{"compound": "P3 Sc4", "space_group": "I-43d", "method": "r²SCAN", "states at the Fermi level [per eV per atom]": 0.92}
{"compound": "Rh5 Sc2 Si2 Zn1", "space_group": "P4/mbm", "method": "r²SCAN", "states at the Fermi level [per eV per atom]": 0.18}
{"compound": "Au2ZnGa", "space_group": "C2/c", "method": "r²SCAN", "states at the Fermi level [per eV per atom]": 0.27}
{"compound": "As1 Ba2 Bi1 In1", "space_group": "P21/m", "method": "r2SCAN+rVV10", "states at the Fermi level [per eV per atom]": 0.44}
{"compound": "Al1 Ba3 O9 Sb2", "space_group": "P-3m1", "method": "r²SCAN", "states at the Fermi level [per eV per atom]": 0.060}
{"compound": "Al4 Ga3 Pd1 Sr2", "space_group": "P-4m2", "method": "r²SCAN", "states at the Fermi level [per eV per atom]": 0.31}
{"compound": "C3 S1 Ti4", "space_group": "P63/mmc", "method": "r²SCAN", "states at the Fermi level [per eV per atom]": 0.20}
{"compound": "Cr2 Ni9 Pd1", "space_group": "P4/mmm", "method": "r²SCAN", "states at the Fermi level [per eV per atom]": 1.01}
{"compound": "Ra3GaN3", "space_group": "P63/m", "method": "r2SCAN+rVV10", "states at the Fermi level [per eV per atom]": 0.023}
{"compound": "Al1 Ga2 V3", "space_group": "Cmmm", "method": "r²SCAN", "states at the Fermi level [per eV per atom]": 0.51}
{"compound": "La2Cu4GaAl", "space_group": "P-3m1", "method": "r²SCAN", "states at the Fermi level [per eV per atom]": 0.69}
{"compound": "La5Ir3Ga2", "space_group": "I213", "method": "r²SCAN", "states at the Fermi level [per eV per atom]": 1.12}
{"compound": "In4 Ir1 Pt1 Sc2", "space_group": "Amm2", "method": "r²SCAN", "states at the Fermi level [per eV per atom]": 0.43}
{"compound": "CuAmOS", "space_group": "P4/nmm", "method": "r²SCAN", "states at the Fermi level [per eV per atom]": 0.41}
{"compound": "Cu3 La1 Rh2", "space_group": "P6/mmm", "method": "r²SCAN", "states at the Fermi level [per eV per atom]": 0.82}
{"compound": "Fe4 Pd15 Te1", "space_group": "P4/mmm", "method": "r²SCAN", "states at the Fermi level [per eV per atom]": 0.61}
{"compound": "Mo3 Ti2 V1", "space_group": "Cmmm", "method": "r²SCAN", "states at the Fermi level [per eV per atom]": 1.45}
{"compound": "Bi1 Se4 Y6", "space_group": "Cmcm", "method": "r2SCAN+rVV10", "states at the Fermi level [per eV per atom]": 0.55}
{"compound": "Al9 Fe2", "space_group": "P21/c", "method": "r²SCAN", "states at the Fermi level [per eV per atom]": 0.31}
{"compound": "Ag1 Ca1 Sn2", "space_group": "I4/mmm", "method": "r²SCAN", "states at the Fermi level [per eV per atom]": 0.25}
{"compound": "Ca2 Ga6 Zn1", "space_group": "C2/m", "method": "r²SCAN", "states at the Fermi level [per eV per atom]": 0.32}
{"compound": "Au2 In4 Y3", "space_group": "C2/m", "method": "r²SCAN", "states at the Fermi level [per eV per atom]": 0.44}
{"compound": "YPtAl3", "space_group": "I4mm", "method": "r²SCAN", "states at the Fermi level [per eV per atom]": 0.40}
{"compound": "Bi2 Co1 O6 Rh1", "space_group": "P21/c", "method": "r2SCAN+U", "states at the Fermi level [per eV per atom]": 0.25}